According to MACE-MPA-0 (machine-learned potential), GePb3C3Sn (Pm, no. 6) (-1% (100) biaxial strain) has an elastic strain energy of 1.917 meV/atom and an average in-plane normal stress (+ tensile, − compressive) of -1.463 GPa.
According to SevenNet-0 (machine-learned potential), Ag4PdNiSn2 (Pm, no. 6) (+3% (001) biaxial strain) has an elastic strain energy of 4.615 meV/atom and an average in-plane normal stress (+ tensile, − compressive) of 1.468 GPa.
At the MACE-MPA-0 (machine-learned potential) level, antiperovskite MgCNi3 (-0.8% axial strain in the [001] direction) shows an elastic strain energy of 0.600 meV/atom and a uniaxial stress (tension positive) of -2.186 GPa.
According to DFT (PBE), LiAg3Cl4 (P-43m, no. 215) (-3% (001) biaxial strain) has an elastic strain energy of 2.137 meV/atom and an average in-plane normal stress (+ tensile, − compressive) of -0.416 GPa.
According to SevenNet-0 (machine-learned potential), Sr3HfTi2O9 (P4/mmm, no. 123) (ε = +2.4% along [001], all other strain components zero) has an elastic strain energy of 6.698 meV/atom and a uniaxial stress (tension positive) of 6.681 GPa.
At the EAM (force field) level, FePt2Cu (Pmmm, no. 47) (ε = +2% along [010], all other strain components zero) shows an elastic strain energy of 4.095 meV/atom and a uniaxial stress (tension positive) of 5.112 GPa.
According to r2SCAN meta-GGA, an isolated sheet of Cu2WS4 (in-plane εxx = εyy = +1%) has an elastic strain energy of 1.421 meV/atom and a mean in-plane stress (σxx + σyy)/2 (negative in compression) of 0.577 N/m.
According to DFT (PBE), an isolated sheet of Sb4Ga2Se6Te3 (in-plane εxx = εyy = +1%) has an elastic strain energy of 0.561 meV/atom and a mean in-plane stress (σxx + σyy)/2 (negative in compression) of 0.407 N/m.
At the EAM (force field) level, TiTaMo2 (Imm2, no. 44) (+1% (100) biaxial strain) shows an elastic strain energy of 2.813 meV/atom and an average in-plane normal stress (+ tensile, − compressive) of 2.700 GPa.
According to GFN1-xTB (tight binding), SnSi5Ge6 (Pm, no. 6) (+1.6% axial strain in the [100] direction) has an elastic strain energy of 1.780 meV/atom and a uniaxial stress (tension positive) of 1.503 GPa.
At the DFT (PBEsol) level, In3GaN4 (P3m1, no. 156) (+1.5% (0001) biaxial strain) shows an elastic strain energy of 5.017 meV/atom and an average in-plane normal stress (+ tensile, − compressive) of 3.782 GPa.
At the MACE-MPA-0 (machine-learned potential) level, a sheet of WS2 (+2% biaxial strain in its plane) shows an elastic strain energy of 10.12 meV/atom and a mean in-plane stress (σxx + σyy)/2 (negative in compression) of 2.507 N/m.
At the PET-MAD-S 1.6 (machine-learned potential) level, TiGe2O6 (C2, no. 5) (-3% axial strain in the [001] direction) shows an elastic strain energy of 2.300 meV/atom and a uniaxial stress (tension positive) of -1.643 GPa.
According to DFT (PBEsol), CdInAlO4 (R3m, no. 160) (-0.5% axial strain in the [0001] direction) has an elastic strain energy of 0.198 meV/atom and a uniaxial stress (tension positive) of -0.963 GPa.
According to DFT (PBEsol), In2Ga2PSb3 (Amm2, no. 38) ((001)-plane biaxial strain: +2.4%, cell clamped out of plane) has an elastic strain energy of 10.86 meV/atom and an average in-plane normal stress (+ tensile, − compressive) of 2.406 GPa.
At the optB88-vdW level, NbP (I41md) (+3% uniaxial strain along [001]) shows an elastic strain energy of 8.649 meV/atom and a uniaxial stress (tension positive) of 5.522 GPa.
According to SevenNet-l3i5 (machine-learned potential), In2Ga3As5 (C2, no. 5) (-2.4% axial strain in the [100] direction) has an elastic strain energy of 3.076 meV/atom and a uniaxial stress (tension positive) of -1.546 GPa.
At the MACE-MPA-0 (machine-learned potential) level, Ta2NbMoC4 (C2/m, no. 12) (-1.5% (100) biaxial strain) shows an elastic strain energy of 9.530 meV/atom and an average in-plane normal stress (+ tensile, − compressive) of -9.280 GPa.
At the DFT (PBEsol) level, Cd2WMoO8 (P2, no. 3) (+2.4% axial strain in the [001] direction) shows an elastic strain energy of 2.950 meV/atom and a uniaxial stress (tension positive) of 3.512 GPa.
At the PET-MAD-S 1.6 (machine-learned potential) level, HfZr3C2N2 (Cm) (+0.75% biaxial strain in the (100) plane) shows an elastic strain energy of 1.964 meV/atom and an average in-plane normal stress (+ tensile, − compressive) of 3.350 GPa.
At the rev-vdW-DF2 level, HfZrCl8 (P2) (+3% biaxial strain in the (001) plane, other dimensions held) shows an elastic strain energy of 5.112 meV/atom and an average in-plane normal stress (+ tensile, − compressive) of 0.896 GPa.
At the DFT-LDA level, Ba2ScGaO4F2 (I4/mmm) (-1% biaxial strain in the (110) plane) shows an elastic strain energy of 2.313 meV/atom and an average in-plane normal stress (+ tensile, − compressive) of -2.643 GPa.
According to SevenNet-0 (machine-learned potential), La3YO6 (Pm, no. 6) (-0.5% (001) biaxial strain) has an elastic strain energy of 0.180 meV/atom and an average in-plane normal stress (+ tensile, − compressive) of -0.368 GPa.
According to DFT-LDA, cubic CsO4Cl (+1% axial strain in the [110] direction) has an elastic strain energy of 0.128 meV/atom and a uniaxial stress (tension positive) of 0.235 GPa.